DFT results

With HSE06, we obtain for an O atom (bonded to 2 Al at 1.74 Å and 1 In at 2.17 Å; 3.9 Å from the defect's centre; 1.3 Å into the amorphous Al2O3 from the interface) at a Ga dangling bond (backed by two As and one O) with added Cl (charge 0; 0.1 Å into the In0.5Ga0.5As from the interface) in a stack of Al2O3 on In0.5Ga0.5As(001) (cation-term.) (remark: one small model of the interface; the alloy is an ordered stand-in) an IAO atomic charge of oxygen in the electronic ground state of -0.90 e.
With HSE06 (partly with r2SCAN force constants) + T-matrix and Boltzmann transport, we obtain for B_O in alpha-beryllium monoxide (charge state -3, free-carrier scattering neglected, defect concentration 1 × 10²⁰ cm⁻³) (remark: the same calculation in r2SCAN missed its lab check on dopants that give free carriers; the defect's scattering is probably a little low) a mean phonon scattering rate at 3 THz due solely to defect-induced IFC changes of 1.6 ns⁻¹, a mean phonon scattering rate at 4 THz due solely to defect-induced IFC changes of 5.9 ns⁻¹, a mean phonon scattering rate at 6 THz due solely to defect-induced IFC changes of 54 ns⁻¹, a mean phonon scattering rate at 8 THz due solely to defect-induced IFC changes of 150 ns⁻¹, a mean phonon scattering rate at 12 THz due solely to defect-induced IFC changes of 220 ns⁻¹ and a mean phonon scattering rate at 16 THz due solely to defect-induced IFC changes of 260 ns⁻¹.
Calculations on an O atom (bonded to 3 Ga; to 1 In and 3 Ga without the defect; 3.18 Å from the defect) at an O vacancy (charge +2; the missing O was bonded to 1 In and 2 Ga; nearest metals Ga at 2.3 Å, Ga at 2.4 Å, In at 2.6 Å, Zn at 2.8 Å and Ga at 3.1 Å) in amorphous In-Ga-Zn-O (In:Ga:Zn = 2:3:1) with r²SCAN (remark: not checked against measurements; a learned potential made the glass; includes a lasting rearrangement of the glass; without the cell's charged background, about 0.2 eV higher per unit of positive charge; with the core hole its sign may differ) yield an initial-state oxygen 1s core-electron binding energy minus its mean value in the film without defects of 0.17 eV and a change in the atom's initial-state O 1s binding energy on introducing the defect of -0.13 eV.
Calculations on W_i in monoclinic hafnium(IV) oxide (overall spin moment 0 μB when the defect charge is +2, 1 μB when it is +1) with DD-r2SCAN (remark: a lower electronic state was found; such values missed their lab check) yield a full width at half maximum of the emission band at 0 K for electron capture at charge +2 of 0.42 eV.
Calculations on a surface Si atom (bonded to 3 N, and to C of the adsorbate; 0.4 Å above the adsorbate-free surface's top heavy atom) beside intact adsorbed acetic acid on pristine (10-10) facet of β-phase Si3N4 (adsorbate coverage of 0.76 per nm²) with PBEsol ΔSCF on r2SCAN+rVV10 geometries (remark: its lab check passed, but had no case like this; at best metastable, as a reacted form is lower; a bond of the surface opens) yield a binding energy E_b of the silicon 2p3/2 level with respect to the vacuum level of the surface without adsorbates (calibrated to one measured line) of 106.96 eV and a XPS chemical shift of Si 2p3/2 from the substrate component of -0.31 eV.
Calculations on w-ZnO with 12.5% Al and 6.25% compensating vacancies on the cation sublattice (unstressed, one Zn39Al6O48 SQS, uniform polarity inversion across the flat-layer hexagonal state) with LDA (remark: not checked against measurements) yield a polarization switching barrier of 64.6 meV per formula unit and an end-point energy difference of the switching path (final minus initial) at fixed dopant arrangement of -4.0 meV per formula unit.
Calculations on the reaction AsH3(g) + Cl* → AsH2* + HCl(g) (exchange with a surface group; the molecule's H atom bonds to the surface group's Cl atom, and the rest of the molecule stays on the surface) at a surface Ga atom on otherwise clean GaP(001) with the 2×4 mixed-dimer reconstruction (H on an adjacent P atom, 2.36 nm² surface cell) with RPBE//r2SCAN+rVV10 (remark: not checked against measurements) yield a reaction energy from separated reactants to separated products of 0.54 eV, a ΔE (separated reactants → adsorbed products, before desorption) of 0.51 eV and an E_des of the gas-phase product of 0.03 eV.
With PBEsol on r2SCAN geometries, we obtain for Pt_Al in niobium trialuminide (NbAl3) in I4/mmm, no. 139 (lowest-energy inequivalent site) (remark: not checked against measurements) a dissolution energy of Pt with elemental bulk Pt and Al as reference states of -0.68 eV.
With r2SCAN+rVV10, we obtain for the reaction O-H* + SiH2Cl2 → O-SiH2Cl* + HCl (first ligand exchange) on hydroxylated α-Al2O3(0001), with 5.1 terminal OH and 5.1 bridging OH per nm² (in-plane supercell area of 1.37 nm²) a zero-point energy correction to the adsorption energy before reaction of 0.07 eV and a ZPE correction to the reaction energy from separated reactants to separated products of -0.08 eV.
With GGA-PBEsol, we obtain for the band of the up-and-down vibration of H bonded to three Ru (one mode per cell) at the reacting site after the step MeOH → OMe* + H* (MeOH dissociates at a bond to H) on O/Ru(0001) at θ = 1/4 ML, hcp hollow sites, (2×2) (in-plane cell area of 1.0 nm²) (remark: not checked against measurements; the product may have lower forms) an infrared band strength per cell for out-of-plane polarisation of 0.7 km/mol.
With r²SCAN, we obtain for the 14 non-hydroxyl O atoms (those within 4 Å of the defect) at interstitial H (charge +1; as a hydroxyl; nearest metals Ga at 2.4 Å, Zn at 2.5 Å, Ga at 2.6 Å, Ga at 3.0 Å and Ga at 3.1 Å) in amorphous Ga-Zn mixed oxide with a molar Ga-to-Zn ratio of 2:1 (remark: not checked against measurements; a learned potential made the glass; without the cell's charged background, about 0.2 eV higher per unit of positive charge) a site-averaged initial-state O 1s CLBE shift relative to the same sites without the defect of 0.10 eV.
With rev-vdW-DF2, we obtain for the surface-bound Cl atom on a slab of Ti5Si3(0001) with Si and Ti in the top layer (Cl areal density 2.1 nm⁻², minimum-energy site) (remark: this method missed its lab check on pure metals) an energy of HCl(g) → adsorbed Cl + ½ H2(g), negative if exothermic of -2.83 eV.